Calculated properties

Ru(0001)-(2×2) with 0.25 ML of O in hcp sites, surface O atom (bonded to 3 Ru, and to Mo of the adsorbate; 0.1 Å above the adsorbate-free surface's top heavy atom) beside intact adsorbed MoF6, coverage 0.99 per nm²
functional: r2SCAN ΔSCF on r2SCAN+rVV10 geometries
remark: its lab check passed, but had no case like this; partly dissociated, with a bond stretched by over 18%
O 1s core-level binding energy relative to E_F (calibrated against one experimental peak): 530.57 eV